First-principles data

Within r2SCAN, the point defect Vac_Au⁰ in cubic AuCo4Zr in F-43m, No. 216 (24-atom cell) is found to have a density of states within about 0.4 eV of the Fermi energy of 0.943 states/eV per atom, an electron spin polarization in an energy window around EF of -56.10 % and a maximum spin magnetic moment on a single atom of 1.804 μB.
Rb incorporated on the K sublattice in rhombohedral KBrF6 in R-3m (on 1 of 8 sublattice sites) was studied in PET-OMat-S (machine-learned potential), where its substitutional energy equals -0.08 eV.